First-principles data

Calculations on BaYCuFeO5 [P4mm] with r2SCAN+U yield a separation of the two highest valence bands in the VBM spin channel of 0.72 eV.
Calculations on L21 Ru2CrSi with r²SCAN yield a separation of the two highest valence bands in the VBM spin channel of 0.07 eV.
Calculations on the lithium lead chromium oxide Li4PbCrO6 [C2] with r²SCAN yield a separation of the two highest valence bands in the VBM spin channel of 0.03 eV.
With r2SCAN+U, we obtain for the potassium sodium iron oxide K3NaFe2O8 [P-3m1] a separation of the two highest valence bands in the VBM spin channel of 0.00 eV.
With r2SCAN+U, we obtain for NiSb2O4 [P42/mbc] a separation of the two highest valence bands in the VBM spin channel of 0.00 eV.
With r2SCAN+U, we obtain for Fr2LiMnO4 [Cmc21] a separation of the two highest valence bands in the VBM spin channel of 0.15 eV.
Calculations on the thallium tungsten fluoride Tl4WF7 [C2/m] with r2SCAN+U yield a separation of the two highest valence bands in the VBM spin channel of 0.11 eV.
With r²SCAN, we obtain for the gallium aluminum chromium sulfide Ga2AlCrS6 [C2/c] a separation of the two highest valence bands in the VBM spin channel of 0.00 eV.
Calculations on the sodium calcium cobalt oxide Na2CaCoO4 [I-4] with r2SCAN+U yield a separation of the two highest valence bands in the VBM spin channel of 0.00 eV.
With r2SCAN+U, we obtain for pyroxene CaNiGe2O6 a separation of the two highest valence bands in the VBM spin channel of 0.00 eV.
Calculations on the barium cobalt niobium oxide Ba2CoNbO6 [I4/mmm] with r2SCAN+U yield a separation of the two highest valence bands in the VBM spin channel of 0.00 eV.
With r2SCAN+U+rVV10, we obtain for the cesium iron plutonium chloride CsFePuCl6 [C2] a separation of the two highest valence bands in the VBM spin channel of 0.16 eV and an absolute energy difference between the majority- and minority-spin VBMs of 1.95 eV.
Calculations on Mg2FeSbO6 [R3] with r2SCAN+U yield a separation of the two highest valence bands in the VBM spin channel of 0.02 eV.
With r2SCAN+U+rVV10, we obtain for CrSO4·5H2O [P-1] a separation of the two highest valence bands in the VBM spin channel of 0.12 eV.
Calculations on Rb2LiCmI6 [Fm-3m] with r2SCAN+rVV10 yield a separation of the two highest valence bands in the VBM spin channel of 0.00 eV.
Calculations on the titanium bromide TiBr2 [P-3m1] with r2SCAN+U+rVV10 yield a separation of the two highest valence bands in the VBM spin channel of 0.00 eV.